First-principles data

- hafnium zirconium cobalt silicide (HfZrCoSi$_2$) (I$\bar{4}$m2), (100) slab, 7.6 Å thick layer: GGA-PBEsol mean distance to the closest neighbouring atom 2.444 Å, slab thickness d between the centres of the outermost atoms 6.325 Å, minimum interatomic distance 2.255 Å